Simulation summary

With MACE-MPA-0+D3(BJ) (machine-learned potential), we obtain for Ga3ScO6 in R3, rhombohedral a V/N of 10.3 Å^3/atom.
With MACE-MPA-0 (machine-learned potential), we obtain for NbWMoNi in F-43m, cubic a V/N of 15.2 Å^3/atom.
With SevenNet-0 (machine-learned potential), we obtain for In2ScAlN4 in R3m (+1% biaxial strain in the (0001) plane) a V/N of 11.7 Å^3/atom.
Calculations on TaNbC2 in Pmm2, orthorhombic with PET-OMat-S (machine-learned potential) yield a V/N of 11.7 Å^3/atom.